Formula, Space group, Theory, Result
Pd3As2Se2, P-3m1, r2SCAN meta-GGA, energy of formation -0.29 eV per atom
"GaN: the GaN(10−10) surface with 2 N and 4 H added, structure 37fbbc", -, PBEsol, energy from the start -6.49 eV
molybdenum boron carbide (Mo₂BC), Cmcm, r2SCAN meta-GGA, energy of formation -0.28 eV per atom
Y₂Ni₂I, R3̄m, r²SCAN+rVV10, energy of formation -0.71 eV per atom
LaY₂Cu₄, Immm, r2SCAN meta-GGA, energy of formation -0.20 eV per atom
LiMgBe₃N₃, R3̄m, "the learned potential PET-MAD, at its own relaxed structure and not DFT's", "volume in a learned potential, at its own relaxed structure 7.38 Å³ per atom; formation energy in a learned potential, at its own relaxed structures -1.118 eV per atom; energy above rivals in a learned potential, at its own relaxed structures 12 meV per atom"
"Al2O3: α-Al2O3 with 1 Ga and 1 O added, and 1 Al removed, structure a3e594", -, PBEsol, energy from the start -0.07 eV
Ba3RhAs, P3m1, r2SCAN meta-GGA, density 5.46 g/cm³; energy above competing phases 71 meV/atom; cohesive energy 3.60 eV/atom